First-principles data

Q: What does DFT (r2SCAN) give for the (11-20) surface of NiAg [P-6m2] (6.7 Å film)?
A: The surface energy is 1.1 J m⁻².

Task: estimate the DFT (LDA) result for the NiAs-type chromium monoantimonide(11-20) surface (slab thickness = 6.0 Å).
Answer: surface energy 1.5 J m⁻²

Task: estimate the DFT-PBE result for the CaO6SrTi2(100) surface [I-42m] (slab thickness = 5.4 Å) (remark: doubtful: it includes the strain energy of another functional's geometry).
Answer: surface energy 0.9 J m⁻²

Task: estimate the DFT (r2SCAN) result for the CoNiSi4(11-20) surface [R-3m] (slab thickness = 5.7 Å) (remark: doubtful: it includes the strain energy of another functional's geometry).
Answer: surface energy 1.8 J m⁻²

Task: estimate the DFT-PBE result for the (001) surface of ZrTi2N3 [Immm] (9.3 Å film).
Answer: surface energy 2.7 J m⁻²

Task: estimate the DFT-PBEsol result for the marcasite iron ditelluride(001) surface (slab thickness = 9.7 Å) (remark: doubtful: it includes the strain energy of another functional's geometry).
Answer: surface energy 1.2 J m⁻²

Q: What does DFT-PBE give for the (110) surface of β1-NiZn [P4/mmm] (7.5 Å film) (remark: doubtful: it includes the strain energy of another functional's geometry)?
A: The surface energy is 1.6 J m⁻².

Q: What does DFT-PBE give for the (11-20) surface of InGa2As2Sb [P3m1] (6.4 Å film)?
A: The surface energy is 0.4 J m⁻².

Task: estimate the DFT-PBE result for the La2NiSi3(11-20) surface [P-6m2] (slab thickness = 6.0 Å) (remark: doubtful: it includes the strain energy of another functional's geometry).
Answer: surface energy 1.1 J m⁻²

Task: estimate the DFT-PBEsol result for the C14 Os2Y(10-10) surface [P6_3/mmc] (slab thickness = 4.5 Å).
Answer: surface energy 2.3 J m⁻²

Task: estimate the r²SCAN+rVV10 result for the (100) surface of Re3Ir [I4/mmm] (3.9 Å film) (remark: doubtful: it includes the strain energy of another functional's geometry).
Answer: surface energy 4.0 J m⁻²

Q: What does DFT (r2SCAN) give for the AsSiTa(100) surface [P4/nmm] (slab thickness = 10.4 Å)?
A: The surface energy is 2.0 J m⁻².

Q: What does PET-OMat-S (machine-learned potential) give for the CrTe2Zn(11-20) surface [R-3m] (slab thickness = 7.9 Å) (remark: not the ground state)?
A: The surface energy is 0.4 J m⁻².

Q: What does DFT (r2SCAN) give for the B2CoFe2Ni(110) surface [Fmm2] (slab thickness = 7.1 Å) (remark: doubtful: it includes the strain energy of another functional's geometry)?
A: The surface energy is 2.4 J m⁻².

Task: estimate the DFT-PBE result for the Al2CS(11-20) surface [R3m] (slab thickness = 3.4 Å) (remark: doubtful: it includes the strain energy of another functional's geometry).
Answer: surface energy 0.8 J m⁻²

Q: What does PET-OMAD-S+D3(BJ) (machine-learned potential) give for the (110) surface of LiBO2 [I-42d] (7.4 Å film)?
A: The surface energy is 1.3 J m⁻².

Task: estimate the PBE+D3(BJ) result for the (11-20) surface of Ga2AlAs3 [P3m1] (8.1 Å film) (remark: doubtful: it includes the strain energy of another functional's geometry).
Answer: surface energy 0.8 J m⁻²

Task: estimate the PET-MAD-S 1.6 (machine-learned potential) result for the CoOPdSe(11-20) surface [R3m] (slab thickness = 7.9 Å).
Answer: surface energy 0.6 J m⁻²

Q: What does PET-OMAD-S (machine-learned potential) give for the B19 IrMo(001) surface (slab thickness = 14.4 Å)?
A: The surface energy is 2.6 J m⁻².

Task: estimate the SevenNet-0 (machine-learned potential) result for the (11-20) surface of Si3C2Sn [P3m1] (5.3 Å film).
Answer: surface energy 0.3 J m⁻²

Task: estimate the PET-OMat-S (machine-learned potential) result for the fcc elemental iron(001) surface [Fm-3m] (slab thickness = 14.0 Å) (remark: not the ground state).
Answer: surface energy 2.6 J m⁻²
As measured, Fe (γ, Fm-3m) has a mean surface energy of 2.1 J/m² (polycrystal).

Q: What does DFT-PBE give for the B2 CoGa(110) surface [Pm-3m] (slab thickness = 16.3 Å)?
A: The surface energy is 1.4 J m⁻².

Q: What does AM05 give for the (11-20) surface of wurtzite ZnTe [P63mc] (12.8 Å film)?
A: The surface energy is 0.3 J m⁻².
In experiments on ZnTe (F-43m), the surface energy is 0.56 J/m² ((110) face, fracture energy, fracture experiments).

Task: estimate the DFT-PBEsol result for the Al3NbTi2(10-10) surface [P-3m1] (slab thickness = 3.9 Å).
Answer: surface energy 2.1 J m⁻²